First-principles data

With DFT (LDA), we obtain for BiPb<sub>2</sub>Sr<sub>2</sub>As<sub>2</sub>Cl<sub>3</sub> in Cm (remark: doubtful: it includes the strain energy of another functional's geometry) a mixing energy relative to Sr<sub>2</sub>Pb<sub>2</sub>As<sub>3</sub>Cl<sub>3</sub> and Sr<sub>2</sub>Pb<sub>2</sub>Bi<sub>3</sub>Cl<sub>3</sub> in the Cm structure of -1.554 meV per atom.